First-principles data

compound & system & method & remark & result \\
\hline
bare Mo(110) surface & gain peak (mostly the wag of CH2 bonded to C and S) in the infrared difference spectrum (after less before, reacting groups only, field normal to the surface, 20 cm-1 line width) of the step EtSH → SEt* + H* (EtSH dissociates at a bond to H), supercell cross-section 1.1 nm² & r2SCAN+rVV10 & not checked against measurements; the product may have lower forms & increase in I$_{IR}$ per cell, reported as one line of the same peak amplitude 7.8 km/mol \\
AlN(0001), with three F for every four top Al atoms & etch step *AlF2 + HCl(g) → *AlF2-Cl + H (on 1 N) (HCl splitting its H-Cl bond), 1.00 nm² cell & rev-vdW-DF2//r2SCAN+rVV10 & not checked against measurements; a higher saddle may lie on the way; a lower path may exist; other bonds change too; the polar slab has an unscreened field; the product isn't quite the equation's; the saddle covers only a later part of the step; the saddle covers only part of the step & reverse activation barrier, E$_{a}$,rev 0.75 eV \\